Computed values

compound	space group	system	functional	remark	result
ordered Cd0.75Zn0.25S0.75Te0.25	No. 156	at a pressure of 4 GPa	DFT (r2SCAN)	-	computed minimum direct band gap 0.221 eV
ScS2	C2/m	-	MACE-MPA-0 (machine-learned potential)	-	bulk modulus B 72 GPa
Fe5Co2Ni5	C2/m	-	MACE-MPA-0 (machine-learned potential)	-	bulk modulus B 174 GPa
TlNbF8	No. 38	-	SevenNet-0 (machine-learned potential)	without LO-TO splitting	highest Γ-point phonon frequency 697 cm^-1
CeAl	No. 63	-	SevenNet-l3i5 (machine-learned potential)	-	volume per atom 24.0 Å^3/atom
Zr2N2Te	No. 71	-	hybrid DFT (HSE06)	doubtful: it includes the strain energy of another functional's geometry	formation energy per atom -1.59 eV per atom
Ti3MoRu3Co	No. 99	ε_biax = +1% in the (100) plane	DFT (r2SCAN)	-	near-Fermi-level density of states (DOS, window half-width ≈ 0.2 eV) 0.425 states/eV per atom; spin polarization near the Fermi level 6.85 %; maximum spin magnetic moment on a single atom 1.691 μ_B
Sb2S2Se	No. 166	-	rev-vdW-DF2	-	frequency of the lowest Γ-point optical mode (negative values denote imaginary frequencies) 56.33 cm^-1